transition-state theory on HSE06-D3(BJ)//r²SCAN+rVV10 run on β-Si3N4(0001) with 6.0 OH and 6.0 NH per nm², carrying the product of O-H* + Ru(EtCp)2 → O-Ru(EtCp)* + EtCpH, H2 adsorbed, 1.50 nm² cell, gas at 10 Pa (remark: not checked against measurements; includes a rearrangement of the surface; the slab has a lower form) finished: log10(equilibrium coverage) of the molecularly adsorbed species at 250 °C, as a fraction of sites and with reactions neglected = -6.3
transition-state theory on optB88-vdW//r²SCAN+rVV10 run on clean Cu(111), MoO2Cl2 adsorbed, 0.88 nm² cell, gas at 10 Pa (remark: not checked against measurements) finished: log10(equilibrium coverage) of the molecularly adsorbed species at 250 °C, as a fraction of sites and with reactions neglected = -4.5
transition-state theory on rev-vdW-DF2//r²SCAN+rVV10 run on clean W(110), bis(ethylbenzene)molybdenum adsorbed on a full inhibitor layer of ethanol (bound by EtOH → C2H5O* + ½ H2; 6.7 per nm²), 1.48 nm² cell, gas at 10 Pa (remark: not checked against measurements; with estimated vibrations) finished: log10(equilibrium coverage) of the molecularly adsorbed species at 250 °C, as a fraction of sites and with reactions neglected = -9.3
transition-state theory on optB88-vdW//r²SCAN+rVV10 run on bare TiN(100) surface, bis(ethylcyclopentadienyl)ruthenium adsorbed on a full inhibitor layer of hexafluoroacetylacetone (enol) (bound by Hhfac → C5HO2F6* + ½ H2; 2.8 per nm²), 1.78 nm² cell, gas at 10 Pa (remark: not checked against measurements; its electronic state is in doubt; with estimated vibrations) finished: log10(equilibrium coverage) of the molecularly adsorbed species at 250 °C, as a fraction of sites and with reactions neglected = -7.0
transition-state theory on optB88-vdW//r²SCAN+rVV10 run on amorphous Ta2O5 with 4.7 OH per nm², tricarbonyl(trimethylenemethane)ruthenium adsorbed on a full inhibitor layer of aniline (bound by aniline + OH* → C6H6N* + H2O; 3.9 per nm²), less one molecule per cell,, 1.27 nm² cell, gas at 10 Pa (remark: not checked against measurements; one patch of a glass that a learned potential made; the slab has a lower form; with estimated vibrations) finished: log10(equilibrium coverage) of the molecularly adsorbed species at 250 °C, as a fraction of sites and with reactions neglected = -7.0
transition-state theory on ωB97M-V//r²SCAN+rVV10 run on amorphous Al2O3 surface bearing 7.2 OH groups per nm², H2 adsorbed on a full inhibitor layer of benzenethiol (bound by PhSH + OH* → C6H5S* + H2O; 2.7 per nm²), 1.11 nm² cell, gas at 10 Pa (remark: r2SCAN+rVV10 missed its lab check on layers' densities and losses; includes a surface proton's move; one patch of a glass that a learned potential made; the reference surface relaxed to a lower form; the slab has a lower form) finished: log10(equilibrium coverage) of the molecularly adsorbed species at 250 °C, as a fraction of sites and with reactions neglected = -8.6
transition-state theory on optB88-vdW//r²SCAN+rVV10 run on native copper oxide modeled as Cu2O(100) with 5.6 bridging OH nm⁻², trimethoxy(propyl)silane adsorbed, 1.43 nm² cell, gas at 10 Pa (remark: not checked against measurements) finished: log10(equilibrium coverage) of the molecularly adsorbed species at 250 °C, as a fraction of sites and with reactions neglected = -4.8
transition-state theory on rev-vdW-DF2//r²SCAN+rVV10 run on amorphous SiO2 surface bearing 4.1 OH groups per nm², (1,3-cyclohexadiene)(p-cymene)ruthenium adsorbed on a full inhibitor layer of bis(dimethylamino)dimethylsilane (bound by SiMe2(NMe2)2 + H* → SiC4H12N* + C2H7N; 2.1 per nm²), 1.45 nm² cell, gas at 10 Pa (remark: not checked against measurements; one patch of a glass that a learned potential made; the slab has a lower form; with estimated vibrations) finished: log10(equilibrium coverage) of the molecularly adsorbed species at 250 °C, as a fraction of sites and with reactions neglected = -8.9
transition-state theory on optB88-vdW//r²SCAN+rVV10 run on hydroxylated m-ZrO2(-111) with 4.5 × 10¹⁴ bridging OH/cm², bis(ethylcyclopentadienyl)ruthenium adsorbed on a full inhibitor layer of bis(dimethylamino)dimethylsilane (bound by SiMe2(NMe2)2 + H* → SiC4H12N* + C2H7N; 2.3 per nm²), 1.33 nm² cell, gas at 10 Pa (remark: not checked against measurements; the reference layer relaxed to a lower form; with estimated vibrations) finished: log10(equilibrium coverage) of the molecularly adsorbed species at 250 °C, as a fraction of sites and with reactions neglected = -7.6
transition-state theory on optB88-vdW//r²SCAN+rVV10 run on clean Ru(0001), RuO4 adsorbed on a full inhibitor layer of iodoethane (bound by EtI → C2H4* + I* + ½ H2; 2.5 per nm²), 1.57 nm² cell, gas at 10 Pa (remark: not checked against measurements; its electronic state is in doubt; the inhibitors move aside, over an unknown barrier; with estimated vibrations) finished: log10(equilibrium coverage) of the molecularly adsorbed species at 250 °C, as a fraction of sites and with reactions neglected = 0.0
transition-state theory on r²SCAN+rVV10 run on bare WC(0001), ending in W, MoCl5 adsorbed, 0.88 nm² cell, gas at 10 Pa (remark: not checked against measurements; a lower, reacted state exists; the adsorbed molecule has a nearly broken bond) finished: log10(equilibrium coverage) of the molecularly adsorbed species at 250 °C, as a fraction of sites and with reactions neglected = 0.0
transition-state theory on ωB97M-V//r²SCAN+rVV10 run on amorphous HfO2 surface bearing 6.7 OH groups per nm², methoxytrimethylsilane adsorbed, 1.19 nm² cell, gas at 10 Pa (remark: not checked against measurements; one patch of a glass that a learned potential made) finished: log10(equilibrium coverage) of the molecularly adsorbed species at 250 °C, as a fraction of sites and with reactions neglected = -2.0